At the DFT-r2SCAN level, Mg₂Zn₃SeTe₄ (R3m, No. 160) shows a mean electron effective mass of 0.14 electron masses.

At the DFT-PBEsol level, BeCd₃Se₂Te₂ (Pmm2, No. 25) shows a mean electron effective mass of 0.09 electron masses.

At the DFT-PBEsol level, Sr₂La₂O₂S₃ (C2/m, No. 12) (remark: doubtful) shows a mean electron effective mass of 0.95 electron masses.

At the DFT-PBEsol level, BePb3S4 (C2/m) shows a mean electron effective mass of 0.23 electron masses.

According to SOGGA11, SbScO3 (R3m) has a mean electron effective mass of 1.04 electron masses.

According to DFT-HSE06, Ga₃PAsSb (C222₁, No. 20) has a mean electron effective mass of 0.08 electron masses.

According to DFT (LDA), MgCd2ZnS4 (P-42m) has a mean electron effective mass of 0.15 electron masses.

According to DFT-PBEsol, Mg2Ge2PBiAs2 (C2) has a mean electron effective mass of 0.05 electron masses.

According to MGGAC, RbK4CuO2Te (P4/mmm) has a mean electron effective mass of 1.27 electron masses.

According to DFT-r2SCAN, Na2Li2SrP2 (R-3m) has a mean electron effective mass of 0.42 electron masses.

According to DFT-r2SCAN, copper(I) tetrabromoaluminate (CuAlBr₄) (I4̄, No. 82) has a mean electron effective mass of 0.36 electron masses.

At the DFT-r2SCAN level, K₂MgGeS₄ (I4̄2m, No. 121) shows a mean electron effective mass of 0.74 electron masses.

According to DFT-PBEsol, LuSc₂AlO₆ (R3, No. 146) has a mean electron effective mass of 1.78 electron masses.

At the DFT-PBEsol level, ordered Ga₀.₅Al₀.₅N (P3m1, No. 156) (under 6 GPa) shows a mean electron effective mass of 0.25 electron masses.

According to PBEsol+U+SOC, Cu₂MnSiSe₄ (I4̄2m, No. 121) has a mean electron effective mass of 0.12 electron masses.

According to DFT-r2SCAN, ScAlPAs (Cm) has a mean electron effective mass of 1.80 electron masses.

According to optB88-vdW, ordered Cs₀.₈K₀.₂F (I4, No. 79) has a mean electron effective mass of 0.43 electron masses.

According to r2SCAN+D3(BJ)-ATM, Mg₂MoO₅ (Cmcm, No. 63) has a mean electron effective mass of 1.40 electron masses.

According to DFT (LDA), Sr3SeTe2 (P-3m1) has a mean electron effective mass of 0.36 electron masses.

At the DFT (LDA) level, ordered GaTe₀.₅Se₀.₅ (R3m, No. 160) (remark: doubtful: the gap is so narrow that the bands may be inverted) shows a mean electron effective mass of 0.07 electron masses.

At the r2SCAN+rVV10 level, Lu₂TiO₅ (C2/c, No. 15) (remark: doubtful) shows a mean electron effective mass of 3.38 electron masses.

According to DFT-r2SCAN, Mg3BN3 (P4/mmm) has a mean electron effective mass of 0.30 electron masses.

According to DFT (LDA), Ca₃CdO₄ (Pmmm, No. 47) has a mean electron effective mass of 0.36 electron masses.

At the DFT-r2SCAN level, K₄SiCN₄ (C2/m, No. 12) shows a mean electron effective mass of 0.67 electron masses.